Simulation summary

Si vacancy with added H near the interface of HfO2/SiO2 on Si0.75Ge0.25(001) strained to Si, Si0.75Ge0.25 side, 3.1 Å from interface 1, i.e. the upper (001) face of Si0.75Ge0.25 meeting SiO2; DFT-HSE06 (remark: one site in one model; the defect moves or rebonds away from this site; an unsure charge correction; not checked against measurements); passivation reaction energy relative to H2 molecules, with the Fermi level at Si0.75Ge0.25 midgap (negative if exothermic) -0.01 eV
V_O with added H near the a-HfO2/a-InGaZn4O7 interface, d_int = 1.8 Å (in a-InGaZn4O7, from interface #1); DFT-r2SCAN (remark: one site in one model; a lower structure may be missing; the passivant doesn't stay bonded at the defect; not checked against measurements); DFT reaction energy of passivation against H2 molecules, EF at mid-gap in amorphous InGaZn4O7 (negative values exothermic) -1.29 eV
C dangling bond (backed by three C, a C on a Si site of the top layer) with added H near the interface of SiO2 on the polar faces of 4H-SiC (model 4), 4H-SiC(0001) Si-face/SiO2, interface no. 1, 1.1 Å on the semiconductor side; DFT-HSE06 (remark: one site in one model; a lower structure may be missing; this method missed its lab check); passivation energy (negative if exothermic) relative to molecular H2, for EF at the 4H-SiC mid-gap -1.81 eV
Si dangling bond (backed by two O and one Si) with added H near the interface of SiO2 on Si(110), d_int = 1.4 Å (in a-SiO2, from interface #1); DFT-HSE06 (remark: one site in one model; a lower structure may be missing; this method missed its lab check); passivation energy relative to H2 molecules (negative if exothermic) with the Fermi level at Si midgap -1.49 eV
O vacancy with 2 added H atoms near the amorphous Al2O3/amorphous InGaZnO4 interface, d_int = 2.5 Å (in a-InGaZnO4, from interface #2); DFT-HSE06 (remark: one site in one model; a nearby site is lower; a lower state of another sort isn't counted; a lower structure may be missing; the passivant doesn't stay bonded at the defect; includes a wider rearrangement of the stack; an unsure charge correction; not checked against measurements); DFT reaction energy of passivation against H2 molecules, EF at mid-gap in amorphous InGaZnO4 (negative values exothermic) -3.49 eV
W in place of Ga with additional H near the interface of amorphous SiO2 atop amorphous InGaZnO4 in model 2, d_int = 6.8 Å (in a-InGaZnO4, from interface #1); DFT-HSE06 (remark: one site in one model; includes a wider rearrangement of the stack; an unsure charge correction; not checked against measurements); DFT reaction energy of passivation against H2 molecules, EF at mid-gap in amorphous InGaZnO4 (negative values exothermic) -2.40 eV
Mg_In + H near the interface of amorphous HfO2 on amorphous In2O3, d_int = 3.0 Å (in a-In2O3, from interface #1); DFT-r2SCAN (remark: one site in one model; includes a wider rearrangement of the stack; not checked against measurements); DFT reaction energy of passivation against H2 molecules, EF at mid-gap in amorphous In2O3 (negative values exothermic) -2.46 eV